Simulation summary

Task: estimate the HSE06 result for Cl-doped amorphous In-Ga-O (one Cl_O, In:Ga = 3:1) (remark: a learned potential made the glass; not checked against measurements).
Answer: O vacancy filling energy standard deviation across sites (½Cl₂ as the source, initial charge +2, final charge +1, Fermi energy at the CBM) 0.61 eV